At the r2SCAN level, the F_O defect in α-aluminum(III) oxide (R3̄c) (charge +1, atom: Al with 5 O at 1.83 to 1.95 Å and 1 F at 1.94 Å, 1.9 Å from the defect) shows a Bader charge of Al (ground state) of 2.51 e and a change in the Bader charge of Al (from the perfect crystal) of 0.00 e.